Computed values

When BaNiSTe in Pmm2, No. 25 (at 4 GPa) is calculated with DFT-PBEsol (remark: doubtful: the average over energy may be far from the value at the Fermi level itself, and can even change the other way), the density of states within about 0.2 eV of the Fermi energy is 0.565 states/eV per atom.

When NiS in P4/nmm, No. 129 is calculated with PBE+D3(BJ), the in-plane ρλ product is 5.859 10⁻¹⁶ Ω m² and the c-axis resistivity–mean free path product is 24.95 10⁻¹⁶ Ω m².

When MoNiSi in F-43m is calculated with PET-OMat-S (machine-learned potential), the heat of formation is 0.0 eV per atom.

We ran MACE-MPA-0 (machine-learned potential) on Sr2ZrSnO6 in P4/mmm and found that its average volume per atom is 14 Å³/atom.

We ran DFT-PBEsol on GaAl3O6 in R3 (+3% uniaxial strain along [0001]) and found that its strain energy is 9.046 meV per atom and its tension-positive uniaxial stress is 11.28 GPa.

When Na6Cl5I in Cmmm, No. 65 (+1.5% biaxial strain in the (001) plane) is calculated with PET-MAD-S 1.6 (machine-learned potential), the average volume per atom is 25 Å³/atom.

We ran DFT-PBEsol on Ti3NbCo8 in R3m, No. 160 (-3% biaxial strain in the (11-20) plane) and found that its density of states within about 0.4 eV of the Fermi energy is 1.373 states/eV per atom, its strain energy is 34.93 meV per atom and its mean in-plane normal stress in the tension-positive convention is -15.71 GPa.

We ran PBE+D3 on AlBP2 in Pmn21, No. 31 and found that its theoretical band gap is 0.6 eV.